When a freestanding (111)-oriented cubic Fm-3m HfO2 thin film with a thickness of 5 cation layers (with 4 adsorbed H2O per face in a 44 Å² surface unit cell) is calculated with one-shot HSE06 on r²SCAN+rVV10 orbitals and geometries (remark: not checked against measurements; the film left that phase as it relaxed, and what it became depends on the search), the surface excess energy per unit area relative to the parent crystal and gaseous H2O at 0 K, averaged over both sides is -0.587 J/m^2 and the total energy referenced to the bulk monoclinic (P21/c) crystal and isolated H2O molecules at T = 0 K is 76.9 meV per cation.
We ran r²SCAN+rVV10 on an isolated slab with 8 metal-atom layers built from bulk ferroelectric Pca21 Hf0.5Zr0.5O2 in the (011) orientation (polar axis c, Hf and Zr in alternate planes, at -1.5% biaxial strain, bare, faces named by its polarization as cut) (remark: not checked against measurements; the film left that phase as it relaxed, and what it became depends on the search) and found that its slab excess energy over the equally strained bulk, divided by the combined area of both faces is 1.639 J/m^2, its energy relative to the unstrained bulk monoclinic (P21/c) phase is 522.4 meV per cation and its E_vac(P+ face) − E_vac(P− face) is 0.00 eV.
When an isolated slab with 6 metal-atom layers built from bulk ferroelectric Pca21 ZrO2 in the (001) orientation (polar axis c, with 1 × (3 O replaced by 2 N) on each face per 27 Å² cell, faces named by its polarization as cut) is calculated with one-shot HSE06 on r²SCAN+rVV10 orbitals and geometries (remark: not checked against measurements; the film left that phase as it relaxed, and what it became depends on the search), the excess energy normalised to surface area, averaged over both sides, taking the crystal and free NH3 and H2O at 0 K as zero is 4.389 J/m^2 and the excess energy over the bulk monoclinic (P21/c) polymorph and free NH3 and H2O molecules at 0 K is 1281.1 meV per cation.